compound	system	method	remark	shortest cell edge in the pseudocubic setting [angstrom]	median of the three pseudocubic lattice parameters [angstrom]	longest pseudocubic lattice constant [angstrom]
polar orthorhombic (Pca21) ZrO2 with Al on 6.25% of the cation sites and compensating vacancies on 1.56% of the O sites	clamped to the polar phase's (001) plane at 0% biaxial strain, in its own lowest orientation, one quasi-random Zr30Al2O63 cell	r2SCAN meta-GGA	not checked against measurements	5.054	5.082	5.276
Al-doped m-HfO2 (P21/c), 6.25 cat% Al, with 1.56% compensating O vacancies	+2% biaxial strain relative to the polar phase's (111) plane, lowest-energy orientation for this phase, one Hf30Al2O63 SQS cell	DFT-LDA	not checked against measurements	4.880	5.039	5.223
Ti-doped antipolar orthorhombic Pbca ZrO2 with 25% of the cation sites occupied by Ti	fully relaxed, single Zr24Ti8O64 SQS	DFT-LDA	not checked against measurements	4.901	4.960	5.137
polar orthorhombic (Pca21) Hf0.5Zr0.5O2 with Sc on 6.25% of the cation sites and compensating vacancies on 1.56% of the O sites	clamped to the polar phase's (111) plane at +2% biaxial strain, in its own lowest orientation, one quasi-random Hf15Zr15Sc2O63 cell	DFT-LDA	not checked against measurements	5.033	5.062	5.226